Simulation summary

[HSE06] BaLa3 (110) (P4/mmm, #123), 5.2 Å thick: electronic density of states near the Fermi level (within about 0.2 eV) = 1.162 states/eV per atom